Simulation summary

rhombohedral ScInO3 (R-3) by DFT (r2SCAN) => density 5.65 g/cm³, energy above competing phases 37 meV/atom, cohesive energy 5.81 eV/atom
KCu4As2 (R-3m) by rev-vdW-DF2 => density 5.86 g/cm³, energy above competing phases -10 meV/atom, states at Fermi level 0.30 per eV per atom
tetragonal NbPd5Ag2 (I4/mmm) by DFT (r2SCAN) => density 11.11 g/cm³, energy above competing phases 1 meV/atom, cohesive energy 4.35 eV/atom, states at Fermi level 0.33 per eV per atom
trigonal SnSb2Te3 (P3m1) by r²SCAN+rVV10 => density 6.42 g/cm³, energy above competing phases 5 meV/atom, cohesive energy 2.92 eV/atom, states at Fermi level 0.02 per eV per atom